First-principles data

CsVCl6 (R-3m) | r2SCAN+rVV10 | calculated band gap 0.7 eV
KLuHgTe3 (Cmcm) | HSE06 | calculated band gap 1.6 eV
CsCoSn2S6 (P-31m) | PBE | calculated band gap 1.4 eV
Cs2BiIO6 (Fm-3m) | an optimally tuned hybrid with spin-orbit coupling | calculated band gap 2.5 eV
TiTa2Os2 (I4/mmm) | PBE | calculated band gap 0.0 eV
perovskite calcium hafnium sulfide | HSE06 | calculated band gap 2.3 eV
silver(III) fluoride (R-3c) | r2SCANh | calculated band gap 2.0 eV
Cs2HgZnF6 (P4/mmm) | HSE06 | calculated band gap 3.4 eV
BaAuTeF (Cmme), start: r²SCAN | GW (G₀W₀@r2SCAN) | calculated band gap 2.7 eV
Mn2Zn4As2Te3 (I-4m2) | HSE06 | calculated band gap 1.4 eV
UHfTa2C4 (P63/mmc) | PBE | calculated band gap 0.0 eV
Rb2MnV2O6Cl2 (Cm) | r2SCAN+U | calculated band gap 2.4 eV
Zn4InP (F-43m) | HSE06 | calculated band gap 2.5 eV
copper antimony diselenide (Cmc2_1) | HSE06 | calculated band gap 0.9 eV; vs lab value: CuSbSe2 (Pnma): band gap = 1.09 eV (approximate value)
LiCaSb (Pnma) | HSE06 | calculated band gap 1.2 eV
CaAlSiH (P3m1) | HSE06 | calculated band gap 0.9 eV